Calculated properties

[PBEsol on HSE06 geometries] magnesia in Fm-3m, Sc-Sc pair (ScMg–ScMg), charge 0, spin 1, about D2h symmetry, nucleus: Sc with 6 O at 2.17 to 2.25 Å, part of the defect and with the most spin, mean of 2 alike (remark: transition-metal guests' couplings missed their lab check; the orbital term is left out, and may be large): isotropic ⁴⁵Sc hyperfine coupling a = 1.50 MHz, axial ⁴⁵Sc hyperfine coupling b (A∥ = a + 2b) = 12.1 MHz